First-principles data

anti-CdI2-type dititanium oxide
functional: r²SCAN
intraband plasma energy at the r2SCAN level: 3.80 eV
r2SCAN resistivity of a square wire of width 8 nm at room temperature: 22.7 micro-ohm cm
phonon-limited resistivity at 77 K from the Ziman formula (r2SCAN): 1.15 micro-ohm cm
r2SCAN phonon-limited TCR at room temperature: 0.44 % per K
τ_Drude (300 K, r2SCAN): 17.4 fs
ρ_max/ρ_min over crystal directions in r2SCAN: 2.23

Na3TcO2N2 (space group Fmm2)
functional: the Bethe-Salpeter equation (on r²SCAN's bands)
S1 exciton binding energy (BSE): 2.437 eV
exciton singlet–triplet splitting: 564.9 meV

PtGa (space group Pnma)
functional: r²SCAN
ρ_calc: 13.17 g cm⁻³
E_hull (compound itself excluded from the hull): -72 meV/atom
E_coh: 4.97 eV per atom
N(EF): 0.25 per eV per atom

Li5SbO5 (space group C2/m)
functional: r²SCAN+rVV10
theoretical energy gap: 4.1 eV